At the CCSD(T)//ωB97X-D3(BJ) level, the gas-phase dissociative ionization e⁻ + Nb(vinyl)Cl4 → NbCl4⁺ + C2H3 + 2 e⁻ (remark: not checked against measurements; some of this molecule's thresholds have a large triples correction) shows a 0 K thermochemical threshold energy of 9.81 eV.
According to r2SCAN, Y on Mo's site in Mo3Al (space group Pm-3n) (remark: not checked against measurements) has a heat of solution of yttrium (references: bulk Y and bulk Mo) of 2.15 eV.
At the r²SCAN on HSE06 geometries level, a Sc–Nb defect pair (Sc(Zr)–Nb(Zr)) in m-ZrO2 (charge -1, spin 1/2, about C1 symmetry, nucleus: Nb with 7 O at 1.96 to 2.31 Å, part of the defect and with the most spin) (remark: not checked against measurements) shows a nuclear quadrupole coupling constant for niobium-93 of 115 MHz.
According to optB88-vdW//rev-vdW-DF2, RhH(CO)4(ads) → Rh(CO)4(ads) + H(ads) on Rh(111) at a CO precoverage of 6.0 nm⁻² (surface cell area 1.01 nm²) (remark: the same calculation in rev-vdW-DF2 missed its lab check on clean surfaces' barriers; a ligand is bound by another atom than usual; the layer rearranges into a higher form than its reference, and a lower one may exist) has a transition-state energy relative to the separately adsorbed products of 0.97 eV.
At the PBE0-D3(BJ)//ωB97X-D3(BJ) level, the gas-phase dissociative electron attachment e⁻ + CrCp(OH) → CrCp⁻ + OH (remark: not checked against measurements) shows a 0 K thermochemical threshold energy of 3.44 eV.
At the r2SCAN level, Ni at the Σ7 (321)[-111] symmetric tilt grain boundary in bcc Mo (one solute atom per 0.93 nm²) (remark: only its sign was checked against measurements) shows a change in ideal work of separation per segregant atom, Rice-Wang thermodynamic model, segregant at its most favourable site on either fracture surface (negative if embrittling) of 0.09 eV and a Δ(2γ_int), solute at its most stable site on either fracture surface of 0.02 J/m2.
At the r²SCAN ΔSCF on r²SCAN+rVV10 geometries level, a Si atom (bonded to 3 H and N; one of 2 alike) of intact adsorbed trisilylamine on bare, unpassivated (001) surface of the monoclinic polymorph of HfO2 (0.95 nm⁻² coverage) (remark: not checked against measurements; the surface is metastable, as it has a lower form; at best metastable, as a reacted form is lower; a bond of the surface opens) shows a Si 2p3/2 core-level shift with respect to gaseous SiH3(NSi2H6) (its Si bound to 3 H and N) of -0.56 eV, a ΔEIS(Si 2p3/2) vs. Si bonded to 3 H and N in gaseous SiH3(NSi2H6) of 0.34 eV and a Si 2p3/2 core-level shift, final-state (screening) term, referenced to Si bound to 3 H and N in gaseous SiH3(NSi2H6) of -0.90 eV.
At the r²SCAN molecular dynamics level, the recoil ejection of SO from the surface of monolayer of MoS2, then modified (added O: 8.6 per nm²) (kick along the outward normal to the group SO as a whole, which has 2 S-O bonds to the surface and whose S lies 3.25 Å below the highest atom, 1.40 nm² cell at 0 K) (remark: not checked against measurements; may be off, as the trajectory didn't conserve energy well) shows an outward E_kin of SO2 after escape (estimate for 3.075 eV recoil) of 0.05 eV.